1. MnIrB4 (Pmm2): r2SCAN+rVV10 magnetic moment 0.00 μB/atom
2. K2PdPb (Fm-3m): DFT (r2SCAN) (remark: the magnetic order is undecided) magnetic moment 0.00 μB/atom
3. BiAl2Te2 (P-3m1): r2SCAN+D4 magnetic moment 0.00 μB/atom
4. Li2HgSe2 (C2/m): r2SCAN+rVV10 magnetic moment 0.00 μB/atom
5. SrAlGe (P-6m2): DFT (r2SCAN) magnetic moment 0.00 μB/atom
6. Tl3FeF6 (Fm-3m): r2SCAN+U magnetic moment 0.00 μB/atom
7. Ta2O5 (C2/m): DFT (r2SCAN) magnetic moment 0.00 μB/atom
8. SnSb2As2 (R-3m): rev-vdW-DF2 magnetic moment 0.00 μB/atom
9. PtCdSb (F-43m): DFT (r2SCAN) magnetic moment 0.00 μB/atom
10. TlBaLaBr6 (P-6): r2SCAN+rVV10 magnetic moment 0.00 μB/atom
11. NiAs-type barium oxide (P63/mmc): hybrid DFT (HSE06) magnetic moment 0.00 μB/atom
12. cesium chlorate (R3m): DFT (r2SCAN) magnetic moment 0.00 μB/atom
13. Rh3Bi2Se2 (C2/m): DFT (PBEsol) magnetic moment 0.00 μB/atom
14. KCd2As2 (I4/mmm): DFT (r2SCAN) magnetic moment 0.00 μB/atom
15. Nb5Ga3 (I4/mcm): DFT (r2SCAN) magnetic moment 0.00 μB/atom
16. W2O3SBr4 (Cm): r2SCAN+rVV10 magnetic moment 0.00 μB/atom
17. BeGa2O4 (P-3m1): DFT (r2SCAN) magnetic moment 0.00 μB/atom
18. niobium oxytrichloride (Pna21): DFT (r2SCAN) magnetic moment 0.00 μB/atom
19. VO(AsO4) (P4/n): DFT (r2SCAN) magnetic moment 0.00 μB/atom
20. lanthanum arsenate (I41/a): hybrid DFT (HSE06) magnetic moment 0.00 μB/atom
21. LiMgVO4 (Imma): DFT (r2SCAN) magnetic moment 0.00 μB/atom
22. K2TeS2 (Cmc21): DFT (r2SCAN) magnetic moment 0.00 μB/atom
23. SrCaSn2O6 (R3): hybrid DFT (HSE06) magnetic moment 0.00 μB/atom
24. PaNi (Cmcm): DFT (r2SCAN) magnetic moment 0.00 μB/atom